DFT results

Cs3ZnH5 (I4/mcm), Au substituting for Zn, 1 in 4 / r²SCAN / a-axis lattice constant 8.249 Å / unit-cell edge length c 12.39 Å / avg. dopant–NN distance (4 neighbors) 1.721 Å / ΔV/V (per-atom volumes) 1.534 %
orthorhombic Ni1 O3 Tl1 (Pnma, orthorhombic) / r²SCAN / a-axis lattice constant 5.351 Å / b-axis lattice constant 7.568 Å / unit-cell edge length c 5.238 Å / density ρ 9.742 g/cm^3 / mean distance to the closest neighbouring atom 2.004 Å / shortest interatomic distance 1.943 Å
BaLa2ZnO5 (I4/mcm), Au substituting for Zn, 1 in 4 / r²SCAN / a-axis lattice constant 6.933 Å / unit-cell edge length c 11.74 Å / avg. dopant–NN distance (4 neighbors) 2.157 Å / ΔV/V (per-atom volumes) 2.156 %
LaPd2GeSb (Cmme), Si substituting for Ge, 1 in 6 / r²SCAN / a-axis lattice constant 6.350 Å / b-axis lattice constant 6.358 Å / unit-cell edge length c 10.40 Å / avg. dopant–NN distance (4 neighbors) 2.445 Å / ΔV/V (per-atom volumes) -0.468 %